A neutral Ti-on-Zr antisite (site 1 of 2) in Zr4Ti3N7 (P-1) (28-atom cell, from the pure elements) was studied in DFT-HSE06 (remark: doubtful: it includes the strain energy of another functional's geometry), where its formation energy equals 0.34 eV.

In_P^0 in Al2 In2 N3 P1 (Pm) (32-atom host supercell, chemical potentials taken from the elemental phases) was studied in OFR2 (remark: doubtful: it includes the strain energy of another functional's geometry), where its formation energy equals 1.26 eV.

A neutral Ta vacancy in MgTaIr2 (P4/mmm) (32-atom cell, from the pure elements) was studied in DFT-HSE06 (remark: doubtful: it includes the strain energy of another functional's geometry), where its formation energy equals 2.09 eV.

A neutral vanadium self-interstitial in C3 Nb1 Ta3 V2 (Cm) (27-atom host supercell, chemical potentials taken from the elemental phases) was studied in DFT-PBEsol, where its formation energy equals 4.09 eV.

V_Cu^0 in Ba1 Cu2 Si1 (R-3m) (32-atom host supercell, chemical potentials taken from the elemental phases) was studied in r2SCAN+SOC (remark: doubtful: it includes the strain energy of another functional's geometry), where its formation energy equals 0.59 eV.

Zn_Co^0 in Al1 Co1 Rh1 Zn1 (F-43m) (32-atom host supercell, chemical potentials taken from the elemental phases) was studied in SevenNet-l3i5 (machine-learned potential), where its formation energy equals 0.24 eV.

A neutral Se vacancy (6-fold site) in Sb6Se4Te5 (P-1) (30-atom cell, from the pure elements) was studied in r2SCAN+rVV10+SOC (remark: doubtful: it includes the strain energy of another functional's geometry), where its formation energy equals 1.66 eV.

Within MACE-MPA-0 (machine-learned potential), Mg_Nb^0 (6-fold site) in Mg2 Nb2 O7 (P-1) (44-atom host supercell, chemical potentials taken from the elemental phases) is found to have a formation energy of 6.02 eV.

V_Al^0 (5-fold site) in Al4 La1 (I4/mmm) (25-atom supercell, La-rich conditions) was studied in DFT-PBEsol, where its formation energy equals -0.09 eV.

V_B^0 in B2 Ir5 Sc2 Si1 (P4/mbm) (40-atom host supercell, chemical potentials taken from the elemental phases) was studied in SevenNet-l3i5 (machine-learned potential), where its formation energy equals 0.78 eV.

Cu_La^0 in Ca2 Cu1 La1 (P4mm) (32-atom host supercell, chemical potentials taken from the elemental phases) was studied in DFT (LDA) (remark: doubtful: it includes the strain energy of another functional's geometry), where its formation energy equals 1.10 eV.

Within DFT-r2SCAN, V_Rh^0 in Pt1 Rh1 Sr6 (P-31c) (32-atom host supercell, chemical potentials taken from the elemental phases) is found to have a formation energy of 0.63 eV.

Ag_Al^0 (site 1 of 3) in Ag3 Al4 Ba2 Zn1 (P-4m2) (40-atom host supercell, chemical potentials taken from the elemental phases) was studied in DFT-PBEsol, where its formation energy equals 0.33 eV.

Vac_Cr^0 in Cr1 V4 (R-3m) (35-atom supercell, V-rich conditions) was studied in DFT-HSE06 (remark: doubtful: it includes the strain energy of another functional's geometry), where its formation energy equals 2.67 eV.

Within DFT-PBEsol, Sr_Pb^0 in Pb1 Sr3 Te4 (P4/mmm) (32-atom host supercell, chemical potentials taken from the elemental phases) is found to have a formation energy of -2.72 eV.

Within DFT-r2SCAN, Sn_i^0 in Si5 Sn1 (Cmc21) (36-atom supercell, Sn-rich conditions) is found to have a formation energy of 1.68 eV.

A neutral Se vacancy (next to 1 Ga and 3 V) in V3FeGaSe8 (R3m) (26-atom cell, from the pure elements) was studied in DFT-r2SCAN (remark: doubtful), where its formation energy equals 1.92 eV.

Within DFT-PBEsol, a neutral Hg-on-Zn antisite (site 2 of 2) in MgHg3Zn2S6 (Cm) (36-atom cell, from the pure elements) is found to have a formation energy of 1.22 eV.

Ag_Sb^0 in Ag1 Au2 In1 Sb1 (P3m1) (30-atom host supercell, chemical potentials taken from the elemental phases) was studied in PET-OMat-S (machine-learned potential), where its formation energy equals 0.35 eV.

A neutral In vacancy (site 3 of 3) in Au2In3Sn (P-4m2) (24-atom cell, from the pure elements) was studied in SevenNet-0 (machine-learned potential), where its formation energy equals 0.59 eV.

V_Co^0 in Co1 Mo1 P2 (P63/mmc) (32-atom host supercell, chemical potentials taken from the elemental phases) was studied in DFT-HSE06 (remark: doubtful: it includes the strain energy of another functional's geometry), where its formation energy equals 0.73 eV.

Within DFT-r2SCAN, Ga_i^0 in Ga2 S1 Se3 Zn1 (P1) (35-atom host supercell, chemical potentials taken from the elemental phases) is found to have a formation energy of 2.72 eV.

Within DFT-r2SCAN, a neutral As vacancy (site 3 of 7) in In3GaAl3As7 (Imm2) (28-atom cell, from the pure elements) (remark: doubtful: it includes the strain energy of another functional's geometry) is found to have a formation energy of 3.30 eV.

Within MS-B86bl, V_Pt^0 in Nb1 Pt1 Ru2 (P4/mmm) (32-atom host supercell, chemical potentials taken from the elemental phases) (remark: doubtful: it includes the strain energy of another functional's geometry) is found to have a formation energy of 4.29 eV.

Within MACE-MPA-0 (machine-learned potential), V_Al^0 (4-fold site) in Al4 C5 Ta2 (C2/m) (33-atom host supercell, chemical potentials taken from the elemental phases) is found to have a formation energy of 2.83 eV.

Within rev-vdW-DF2, a neutral Nb vacancy (site 1 of 5) in Nb12Pd3In (Pmmm) (32-atom cell, from the pure elements) (remark: doubtful: it includes the strain energy of another functional's geometry) is found to have a formation energy of 2.63 eV.

Within MACE-MPA-0 (machine-learned potential), Cr_i^0 in Cr2 Ge1 Mn1 Se6 (R3) (30-atom host supercell, chemical potentials taken from the elemental phases) is found to have a formation energy of -0.36 eV.

V_Mg^0 (next to 2 In and 10 Mg) in Bi1 In1 Mg14 (P-6m2) (48-atom host supercell, chemical potentials taken from the elemental phases) was studied in r2SCAN+SOC (remark: doubtful: it includes the strain energy of another functional's geometry), where its formation energy equals 0.62 eV.

A neutral Ni vacancy (site 2 of 3) in Fe4PtNi3 (P4/mmm) (32-atom cell, from the pure elements) was studied in BEEF-vdW (remark: doubtful: it includes the strain energy of another functional's geometry), where its formation energy equals 1.66 eV.

Pd_Cd^0 in Ca1 Cd1 Pd1 (Pnma) (24-atom host supercell, chemical potentials taken from the elemental phases) was studied in DFT-PBEsol, where its formation energy equals 0.16 eV.

Within PET-OMat-S (machine-learned potential), a neutral V vacancy (site 1 of 3) in V5Mn6Al (Immm) (24-atom cell, from the pure elements) is found to have a formation energy of 3.55 eV.

Sc_Mg^0 (next to 2 La, 10 Mg and 2 Sc) in La1 Mg6 Sc1 (P4/mmm) (32-atom host supercell, chemical potentials taken from the elemental phases) was studied in DFT-PBEsol, where its formation energy equals 0.54 eV.